First-principles data

IrNb2Si2 in C2/m / r2SCAN / elastic constant (C11): 352 GPa / elastic constant (C12): 188 GPa / elastic constant (C13): 132 GPa / elastic constant (C22): 318 GPa / elastic constant (C23): 171 GPa / elastic constant (C33): 378 GPa
K2Co(CO3)2·4H2O in P2_1/c / r2SCAN+U+rVV10 / elastic constant (C11): 36.2 GPa / elastic constant (C12): 28.7 GPa / elastic constant (C13): 27.8 GPa / elastic constant (C22): 60.5 GPa / elastic constant (C23): 35.5 GPa / elastic constant (C33): 59.6 GPa
AsMg5Rh6 in Immm / r2SCAN / elastic constant (C11): 252 GPa / elastic constant (C12): 89.3 GPa / elastic constant (C13): 80.4 GPa / elastic constant (C22): 226 GPa / elastic constant (C23): 96.8 GPa / elastic constant (C33): 250 GPa
CoMnSi2Y in I-4m2 / r2SCAN / elastic constant (C11): 217 GPa / elastic constant (C12): 69.9 GPa / elastic constant (C13): 86.9 GPa / elastic constant (C33): 231 GPa / elastic constant (C44): 94.9 GPa / elastic constant (C66): 61.3 GPa
Fe15Si in Pm-3m / r2SCAN / elastic constant (C11): 226 GPa / elastic constant (C12): 153 GPa / elastic constant (C44): 99.5 GPa
CrHfMo in Imma / r2SCAN / elastic constant (C44): 64.5 GPa / elastic constant (C55): 59.4 GPa / elastic constant (C66): 56.1 GPa
La2NNiPt in P2_1/m / r2SCAN / elastic constant (C46): 8.2 GPa
AgNiO4 in P-1 / r2SCAN+U / elastic constant (C24): -4.8 GPa / elastic constant (C25): -4.0 GPa / elastic constant (C26): -5.4 GPa / elastic constant (C34): -3.1 GPa / elastic constant (C35): 1.7 GPa / elastic constant (C36): 4.3 GPa